cubic Y₂O₃ [Ia3̄, No. 206], tin-on-yttrium substitution (SnY), charge -2, spin 1/2, on the Y site with 6 O at a mean 2.28 Å, about C3 symmetry, nucleus: O with 4 Y at 2.26 to 2.32 Å, 4.64 Å from the atom with the most spin, mean of 3 alike by r2SCAN on HSE06 geometries (remark: this charge is never the stable one) -> electric quadrupole interaction constant eQV_zz/h of O-17 -0.88 MHz, local spin population from Voronoi analysis 0.002 electrons
TiRu [Pm3̄m, No. 221], magnesium diffusion via vacancies, on Ru's site, paired with a vacancy of Ru, rich limits set by the pure elements or spontaneous vacancies, ignoring other compounds by PBEsol on r2SCAN geometries (remark: the same calculation in r2SCAN missed its lab check; an upper bound; diffusion in real samples may be far faster) -> activation energy of diffusion with equilibrium vacancies, Ru-rich 6.81 eV, activation energy of diffusion with equilibrium vacancies, Ti-rich 5.30 eV
the gas-phase abstraction MoH2(EtCp)2 + H → MoH2(cyclo[C(CHCH3)CHCHCHCH])(EtCp) + H2 by ωB97M-V//ωB97X-D3(BJ) (remark: this method missed its lab check on activation energies) -> enthalpy of activation at 298 K (doublet pathway, from separated reactants) 24.8 kJ/mol
InGaZnO₄ (amorphous, quench rate = 3 K/ps), Zn atom (neighbours O at 2.05, 2.07, 2.15, 2.20 and 2.46 Å; nearest metal Ga at 2.77 Å; 3.36 Å from the defect) at an O vacancy holding one H (charge 0; as H on metal; the missing O was bonded to 2 In and 1 Ga; nearest metals Ga at 1.7 Å, In at 2.0 Å, In at 2.4 Å, Ga at 3.3 Å and Zn at 3.4 Å) by r²SCAN (remark: not checked against measurements; a learned potential made the glass; it may ionize in a larger cell; the isotropic part lacks core polarization; this form is never the stable one in HSE06) -> A_iso(⁶⁷Zn) 159 MHz, ⁶⁷Zn HFC tensor principal value of least magnitude 150 MHz, principal ⁶⁷Zn HFCC (middle in magnitude) 154 MHz, largest-magnitude principal value of the ⁶⁷Zn hyperfine tensor 172 MHz
rutile SnO₂, nickel-on-tin substitution (NiSn), charge -2, spin 1, about D2h symmetry, nucleus: Sn with 6 O at 2.01 to 2.10 Å, 3.14 Å from the atom with the most spin, mean of 2 alike by DD-PBE0 on HSE06 geometries (remark: the isotropic part lacks core polarization) -> isotropic component of the tin-119 hyperfine tensor 31.6 MHz, anisotropic ¹¹⁹Sn hyperfine coupling constant b (A∥ = a + 2b) 1.08 MHz
anatase TiO2 [I41/amd], Gd on Ti's site by r2SCAN with HSE06 band edges (remark: such peaks were too low in GaN; this method missed its lab check on levels) -> luminescence band maximum for radiative capture of an electron by the defect with charge 0 1.45 eV
bixbyite In₂O₃ [Ia3̄, No. 206], defect pair of a vacant indium site and a hafnium-on-indium substitution (VIn–HfIn), charge -1, spin 1/2, on the In site with 6 O at a mean 2.18 Å and the In site with 6 O at a mean 2.19 Å, about C1 symmetry, nucleus: In with 6 O at 2.14 to 2.20 Å, 4.5 Å from the atom with the most spin by HSE06 (remark: this charge is never the stable one; the isotropic part lacks core polarization) -> smallest-magnitude principal value of the ¹¹⁵In hyperfine tensor -19.4 MHz, intermediate-magnitude principal value of the ¹¹⁵In hyperfine tensor -22.6 MHz, principal ¹¹⁵In hyperfine coupling constant of largest magnitude -22.9 MHz
Si•(O₂Si) dangling bond near the Si(111)/SiO₂ boundary, 1.4 Å into the amorphous SiO2 from interface 1, total charge 0, reaction: Si-H + H2O → Si-OH + H2 by r2SCAN + harmonic transition-state theory (remark: one path at one site in one model; only H's modes are counted; no tunnelling; not checked against measurements) -> deuterium kinetic isotope effect (kH/kD) on the forward rate constant at 125 °C 4.3, deuterium kinetic isotope effect (kH/kD) on the forward rate constant at 400 °C 2.6, kH/kD for the reverse reaction at 125 °C 2.0, kH/kD for the reverse reaction at 400 °C 2.0
Si [Fd-3m], Sn on Si's site at the Frank partial of vacancy type, Burgers vector 1/3⟨111⟩, line along ⟨110⟩, fault plane (111), core structure: 5/7 ring, with every atom fourfold, one defect per 15.4 Å of line by dielectric-dependent r2SCAN hybrid on r2SCAN geometries (remark: the same calculation in r2SCAN missed its lab check) -> dislocation binding energy of the defect with charge 0, positive if attractive 0.70 eV
Pt [Fm-3m], free-standing 1.13 nm thick (111) film, 5 atomic layers, with 7.5 F atoms/nm² adsorbed in an ordered layer on the top face by PBEsol + non-self-consistent spin-orbit coupling -> DOS at EF per conductor atom 1.81 states/(eV atom)
non-crystalline ZnSnO₃, reaction Sn-O + NH3 → Sn-NH2 + H-O of one molecule with one Sn-O bond, at one 2.03 Å bond picked as typical, with the attacked Sn bonded to 6 O, and the leaving O to 1 Zn and 2 Sn at angles of 106° and 128° to the bond by r2SCAN+rVV10 (remark: this method missed its lab check on reaction energies; a learned potential made the glass; other bonds change too; the search is unsure in glasses with a metal; the energy may include a settling of the glass) -> ΔGr (T = 25 °C, pi = 1 bar for every gas) 2.66 eV, ΔGr (T = 400 °C, pi = 1 bar for every gas) 3.36 eV, ΔGr (T = 900 °C, pi = 1 bar for every gas) 4.25 eV
m-HfO₂, oxygen divacancy (VO–VO), on the O site with 4 Hf neighbours at a mean 2.20 Å and the O site with 3 Hf neighbours at a mean 2.08 Å, net spin 0 μB at charge +2 and 1 μB at charge +1, in a metastable form at charge +2 by HSE06 (remark: the pair isn't bound at some charges) -> mass-weighted lattice relaxation ΔQ between the +2 and +1 charge states 2.98 amu^½ Å, maximum ionic displacement between the +2 and +1 charge states 0.12 angstrom
bare W(110), ordered monolayer of the phosphonic acid C6H7O3P (R-PO(OH)2 → RPO3H* + ½ H2, R = phenyl), 4.04 molecules per nm², 2 per cell by rev-vdW-DF2 (remark: this kind of calculation missed its lab check; such changes were mostly too negative; a ring has leant over, and binds through its carbons; a proton has passed between the heads, so the equation gives their average form) -> work function shift ΔΦ on coating -0.54 eV
SiH3(NEt2) adsorbed on bare monoclinic ZrO2(-111), coverage 0.75 per nm², intact by HSE06-D3//r2SCAN+rVV10 (remark: not checked against measurements) -> adsorption energy E_ads (negative = exothermic) -1.98 eV
reaction Ru(cymene)(chd)* → Ru(cyclo[C(C(CH3)2)CHCHC(CH3)CHCH])(chd)* + H* on Ru(0001) precovered with 7.5 O per nm², 1.59 nm² cell, chd: 1,3-cyclohexadiene, cymene: p-cymene by RPBE//rev-vdW-DF2 (remark: includes a transfer of charge that depends on the cell, and is probably overstated) -> transition-state energy relative to the adsorbed reactant 1.34 eV
H-terminated 4H-SiC(0001̄) (one H per top C) with 6.1 H per nm² replaced by F, removal of one surface atom as SiF(g), 0.98 nm² cell by RPBE//r2SCAN+rVV10 (remark: not checked against measurements; a rebuilt layer, which a real surface needn't reach; an upper bound; on the hexagonally stacked one of this polytype's two terraces) -> lowest removal energy found among the sites, with any ligands supplied by the surface 7.82 eV
amorphous phase of In-Ga-Zn-O with 2:1:3 cation stoichiometry, Zn atom (bonded to 4 O; to 5 O without the defect; 3.91 Å from the defect) at an O vacancy holding two H (charge 0; as two H on metals; the missing O was bonded to 1 Ga and 3 Zn; nearest metals Zn at 1.9 Å, Zn at 2.0 Å, Zn at 2.5 Å, Ga at 3.2 Å and Zn at 3.3 Å) by r²SCAN (remark: not checked against measurements; a learned potential made the glass; with the core hole its sign may differ) -> initial-state Zn 1s binding energy relative to the average for zinc in the defect-free film -0.01 eV, initial-state zinc 1s core-electron binding energy minus that of the same atom without the defect 0.27 eV
non-crystalline La₂Si₂O₇, reaction Si-O + H2 → Si-H + H-O of one molecule with one Si-O bond, mean over 3 typical bonds by r2SCAN on r2SCAN+rVV10 geometries (remark: the same calculation in r2SCAN+rVV10 missed its lab check on reaction energies; a learned potential made the glass; the search is unsure in glasses with a metal; at some sites the attacked bond doesn't fully break) -> energy of the product minus that of the free molecule plus the empty glass 1.69 eV
gaseous Mn(O2CH)2, name: bis(formato)manganese by binary-encounter-Bethe (BEB) theory on Hartree-Fock orbitals with an ωB97M-V threshold (remark: not checked against measurements) -> Maxwellian-averaged ionization rate coefficient at an electron temperature of 2 eV 9.8e-17 m³/s, Maxwellian-averaged ionization rate coefficient at an electron temperature of 3 eV 1e-15 m³/s, Maxwellian-averaged ionization rate coefficient at an electron temperature of 5 eV 8.8e-15 m³/s
HfO₂:Y (Pca2₁, 6.25% cation-site substitution, 1.56% of O sites vacant for charge balance), (111) film at -2% biaxial strain, one quasi-random Hf30Y2O63 cell, uniform polarization reversal with oxygen crossing the cation planes, through Pbcm by r²SCAN (remark: the same calculation in r2SCAN+rVV10 missed its lab check; real films switch at far lower fields) -> Ec (intrinsic, max. path slope, forward) 17.8 MV/cm, intrinsic Ec from the steepest slope of the path (backward) 17.5 MV/cm
zinc-blende GaP [F-43m], O on P's site next to interstitial H, charge 0, C3v symmetry, local vibrational mode: the 4th highest of 4, in a phonon gap by r²SCAN (remark: the cell may be too small) -> kinetic energy distribution (KED) fraction for the O atom in the defect 0.87, mode KE fraction on one Ga (1.53 Å from defect H) 0.03, tilt of the defect O atom's oscillation direction away from ⟨111⟩ 0 °
pristine Ta(110), C atom (in C2H5; bonded to 2 H and C, and to 3 Ta of the surface) of reacted ZnEt2 (split into C2H5Zn (on Ta) and C2H5 (on Ta)), coverage 0.81 per nm² by PBEsol ΔSCF on r2SCAN+rVV10 geometries (remark: its lab check passed, but had no case like this; other products may be lower) -> C 1s core-level binding energy relative to EF (calibrated against one experimental peak) 284.66 eV
hexagonal InN (P63mc) in which C substitutes for 1.39% of the In (dopant concentration 4.5×10²⁰ cm⁻³), periodic array of neutral dopants, at the undoped r2SCAN lattice, site symmetry m, no spin-orbit coupling by r²SCAN (remark: the same calculation in HSE06 missed its lab check) -> blue shift of the absorption edge of the undoped host at the same electron concentration in jellium 1.351 eV, optical effective mass of the undoped host with the same number of electrons added in a jellium background 0.334 mₑ, unscreened Drude plasma energy with the dopants replaced by jellium at the same free-electron density 1.36 eV
hydroxylated α-Al₂O₃(0001) termination with 15.3 μ-OH/nm², C atom (bonded to 3 H and C; one of 6 alike) of intact adsorbed Al(iBu)3, coverage 0.73 per nm² by r2SCAN ΔSCF on r2SCAN+rVV10 geometries (remark: not checked against measurements) -> core-level C 1s binding-energy shift (relative to C bonded to 3 H and C in gaseous Al(iBu)3, a mean over 6 such atoms) -1.59 eV, initial-state part of the C 1s shift (relative to C bonded to 3 H and C in gaseous Al(iBu)3, a mean over 6 such atoms) -0.85 eV, final-state (screening) part of the C 1s shift (relative to C bonded to 3 H and C in gaseous Al(iBu)3, a mean over 6 such atoms) -0.74 eV